Simulation summary

At the rev-vdW-DF2 level, CH3O on (CH3)3CN-precovered Mo(321) (3.0 (CH3)3CN/nm²) (periodic surface cell of 1.67 square nanometres) (remark: the layer has a lower arrangement that the search missed; the search may have missed a lower arrangement of the layer) shows a shortest bond from adsorbate O to surface Mo of 2.08 Å, a C-H bond length within the adsorbate of 1.10 Å and a C-O bond length within the adsorbate of 1.42 Å.